First-principles data

calcium ferrite-type MgAl2O4 (Pnma) by r²SCAN -> average QTAIM atomic volume of Mg 4.7 Å3, average QTAIM atomic volume of Al 3.1 Å3, average QTAIM atomic volume of O 12.2 Å3
UCuP2 (I4/mmm) by r²SCAN -> average QTAIM atomic volume of U 19.1 Å3, average QTAIM atomic volume of Cu 11.6 Å3, average QTAIM atomic volume of P 18.7 Å3
Na₃UGe₂Se₆ (C2/m) by r²SCAN+rVV10 -> average QTAIM atomic volume of Na 9.6 Å3, average QTAIM atomic volume of U 19.8 Å3, average QTAIM atomic volume of Ge 18.1 Å3, average QTAIM atomic volume of Se 34.5 Å3
CuAl₅Te₈ (C2) by r²SCAN+rVV10 -> average QTAIM atomic volume of Cu 17.0 Å3, average QTAIM atomic volume of Al 8.7 Å3, average QTAIM atomic volume of Te 45.2 Å3
Ca₃AgZn₃ (C2/m) by r²SCAN -> average QTAIM atomic volume of Ca 16.3 Å3, average QTAIM atomic volume of Ag 28.7 Å3, average QTAIM atomic volume of Zn 31.0 Å3
CoAl4B2O10 (P21/c) by r²SCAN+U -> average QTAIM atomic volume of Co 8.7 Å3, average QTAIM atomic volume of Al 3.2 Å3, average QTAIM atomic volume of B 1.2 Å3, average QTAIM atomic volume of O 11.8 Å3
V₃Rh₂ (I4/mmm) by r²SCAN -> average QTAIM atomic volume of V 11.1 Å3, average QTAIM atomic volume of Rh 17.1 Å3
SrPdIn₆ (P4/mmm) by r²SCAN -> average QTAIM atomic volume of Sr 22.2 Å3, average QTAIM atomic volume of Pd 22.5 Å3, average QTAIM atomic volume of In 27.2 Å3
KPb2UBr8 (P2/m) by r²SCAN+U -> average QTAIM atomic volume of K 21.8 Å3, average QTAIM atomic volume of Pb 26.4 Å3, average QTAIM atomic volume of U 23.1 Å3, average QTAIM atomic volume of Br 43.3 Å3
Tl₃Th₂PuTe₆ (C2/m) by r²SCAN+rVV10 -> average QTAIM atomic volume of Tl 32.0 Å3, average QTAIM atomic volume of Th 25.3 Å3, average QTAIM atomic volume of Pu 24.7 Å3, average QTAIM atomic volume of Te 42.5 Å3
RbYHgBr₆ (P3̄1c) by r²SCAN+rVV10 -> average QTAIM atomic volume of Rb 29.7 Å3, average QTAIM atomic volume of Y 14.8 Å3, average QTAIM atomic volume of Hg 21.2 Å3, average QTAIM atomic volume of Br 42.0 Å3
SrSnN₂ (I4̄2d) by r²SCAN -> average QTAIM atomic volume of Sr 17.9 Å3, average QTAIM atomic volume of Sn 14.8 Å3, average QTAIM atomic volume of N 17.6 Å3
Ca₂Pt₂Bi (C2/c) by r²SCAN -> average QTAIM atomic volume of Ca 13.9 Å3, average QTAIM atomic volume of Pt 28.7 Å3, average QTAIM atomic volume of Bi 30.7 Å3
U₃NpOs₂ (Cm) by r²SCAN -> average QTAIM atomic volume of U 17.7 Å3, average QTAIM atomic volume of Np 17.6 Å3, average QTAIM atomic volume of Os 19.8 Å3
SrRuN3 (P2/m) by r²SCAN -> average QTAIM atomic volume of Sr 17.2 Å3, average QTAIM atomic volume of Ru 17.8 Å3, average QTAIM atomic volume of N 12.7 Å3
La₃Pd₂Ag₃ (Cmcm) by r²SCAN -> average QTAIM atomic volume of La 23.5 Å3, average QTAIM atomic volume of Pd 24.1 Å3, average QTAIM atomic volume of Ag 25.3 Å3